Computed values

tetragonal BaFScSe2 in P4/mmm was studied in DFT (PBEsol) (remark: doubtful), where its mean electronic relative permittivity equals 7.202, its mean lattice thermal conductivity at 300 K equals 4.891 W/(m K), its lattice thermal conductivity across the c axis at 300 K equals 3.665 W/(m K), its lattice thermal conductivity along the c axis at 300 K equals 7.344 W/(m K), its mean lattice thermal conductivity at 300 K with a single isotope of each element equals 4.938 W/(m K) and its long-wavelength refractive index (mean over directions) equals 2.684.
Within AFQMC, monoclinic magnesium metasilicate (MgSiO3) in P21/m is found to have a cohesive energy of 5.960 eV/atom.
orthorhombic GaN4Sc3 in Cmmm was studied in HSE06 hybrid DFT, where its calculated band gap equals 1.6 eV.
Within GFN1-xTB (tight binding), trigonal AlGa4P6Sc in P3m1 is found to have a volume of 22 Å³ per atom.